{"formula": "3C-SiC", "case": "phosphorus-for-carbon substitution, charge +1, defect conc. 1E20 cm-3, w/o free-carrier scattering", "xc": "r2SCAN + T-matrix and Boltzmann transport", "remark": "this method missed its lab check on dopants that give free carriers; the defect's scattering is probably a little low; may not be converged in the phonon mesh", "reduction in lattice thermal conductivity at 300 K [%]": 35, "Δ(1/κ) at 300 K [m K/kW]": 1.1}